Calculated properties

amorphous SiO2 with 4.1 OH per nm², Mo(CO)6 adsorbed on a full inhibitor layer of butylphosphonic acid (bound by BuPO3H2 + OH* → PC4H10O3* + H2O; 3.4 per nm²), 1.45 nm² cell by transition-state theory on r2SCAN+rVV10 (remark: not checked against measurements; one patch of a glass that a learned potential made; the slab has a lower form; with estimated vibrations) => Arrhenius activation energy for molecular desorption (250 °C) 0.60 eV, lg(A/s⁻¹) for desorption of the undissociated molecule, T = 250 °C 16.4, log10(k_des/s⁻¹) for molecular desorption at 150 °C 9.3, log10(k_des/s⁻¹) for molecular desorption at 250 °C 10.7, log10(k_des/s⁻¹) for molecular desorption at 350 °C 11.6